rev-vdW-DF2 predicts that CH3OH adsorbed on the Mo(110) surface precovered with 1.7 × 10^14 C6H6/cm² (1.75 nm² cell) has a closest O(ads)–Mo(surf) contact of 2.32 Å, an internal C-H bond length of the adsorbate of 1.10 Å, an internal C-O bond length of the adsorbate of 1.45 Å and an internal O-H bond length of the adsorbate of 0.99 Å.